Computed values

crystal; symmetry; case; method; computed bandgap energy [eV]; lab value
Cu4Al3; R3m; (11-20) surface, 6.8 Å film; HSE06; 0.00; bulk Cu4Al3 (monoclinic): band gap 0 eV (metallic, no gap)
W₃GeSi₅; I4mm; (110) surface plane, 9.1 Å film; HISS; 0.00; -
Cu₂Al₅; I4/mmm; (101) surface plane, 8.3 Å film; PBEsol; 0.00; -
Nb₆Mo₅Mn; Immm; (001) surface plane, 13.4 Å film; r2SCAN; 0.00; -
Ta₃WMo; C2/m; (010) surface plane, 4.5 Å film; HSE06; 0.00; -
TiSiO4; P21/c; (001) surface, 9.5 Å film; HISS; 4.58; -
Hf₃SnSe₈; P2/m; -; HISS; 0.82; -
Zn₅HgS₆; P1; -; HSE06+D3(BJ); 2.03; -